Computed values

Calculations on an Al(In) center in bixbyite In2O3 (lowest-energy configuration for each charge state) with hybrid DFT (HSE06) (remark: its two charges lie on unlike sites or axes; not checked against measurements) yield a (+1/0) charge transition level above the VBM of 0.41 eV, a linear pressure coefficient of ε(+1/0) − E_VBM of -11 meV/GPa and a pressure coefficient of the (+1/0) transition level relative to the conduction band, as depth below the CBM of 48 meV/GPa.
With DFT (r2SCAN), we obtain for oxygen vacancy containing a single hydrogen atom, low-density amorphous InGaZnO4, 5.53 g/cc (defect charge 0, H bridging Ga and In at 1.58 and 2.13 Å respectively, H to nearest O 2.59 Å) (remark: a learned potential made the glass) a Bader charge of the hydrogen atom of -0.43 e.
Calculations on an Au(i) center in cubic O3Y2 with G₀W₀@r²SCAN + r²SCAN relaxation energies (remark: a lower state may be missing; spin-orbit coupling matters here, and is left out; less sure for a partly filled d or f shell; the carriers may be the host's own; an unsure finite-size correction; a charge may not be stable; the host's gap may be too narrow; not converged with the cell's size; not checked against measurements) yield a (+4/+3) charge transition level above the VBM of 0.09 eV.
Calculations on gaseous Ru(allyl)I(CO)3 (name: (allyl)tricarbonyliodoruthenium) with ωB97M-V//ωB97X-D3(BJ) yield a cation relaxation energy (E_relaxed − E_neutral geometry) of -0.41 eV and an anion relaxation energy, E(rearranged minimum) − E(neutral geometry) of -0.96 eV.
Calculations on Zn/Si co-substituted wurtzite GaN with cation-site fractions of 16.7% Zn and 16.7% Si (zero pressure, one Ga32Zn8Si8N48 SQS) with r²SCAN+rVV10 (remark: the same calculation in HSE06 missed its lab check) yield a calculated band gap (counting any defect levels) of 1.73 eV.
With transition-state theory on rev-vdW-DF2//r²SCAN+rVV10, we obtain for the reaction O-H* + HfI4 → O-HfI3* + HI at a full inhibitor layer of trimethoxy(propyl)silane (bound by Si(nPr)(OMe)3 + H* → SiC5H13O2* + CH4O; 2.8 per nm²) on OH-terminated amorphous SiO2 (4.1 OH nm⁻²) (A = 1.45 nm², P = 10 Pa) (remark: not checked against measurements; one patch of a glass that a learned potential made; the slab has a lower form; with estimated vibrations) a log10 of the net turnover frequency in s⁻¹ at 150 °C, neglecting competing reactions of -19.7, a log10 of the net turnover frequency in s⁻¹ at 250 °C, neglecting competing reactions of -16.1 and a log10 of the net turnover frequency in s⁻¹ at 350 °C, neglecting competing reactions of -13.7.
With DFT (r2SCAN), we obtain for interstitial N next to interstitial O in 4H-SiC in P63mc (4H polytype, charge +1, Cs symmetry, local vibrational mode: the 3rd highest of 5 found about its light atoms, shared by the defect's N and O) a harmonic ¹⁴N → ¹⁵N isotope shift for the defect N atom of -7.7 cm-1 and a harmonic ¹⁶O → ¹⁸O isotope shift for the defect O atom of -17.5 cm-1.
Calculations on an O vacancy near the interface of amorphous HfO2 on amorphous InGaZnO4 (4.4 Å into the amorphous HfO2 from interface 2, at a site bonded to 3 Hf) with hybrid DFT (HSE06) (remark: one site in one model) yield a total spin magnetisation in charge state +2 of 0.00 Bohr magnetons and a R_min(Hf-Hf) across the vacancy (charge +2) of 3.51 Å.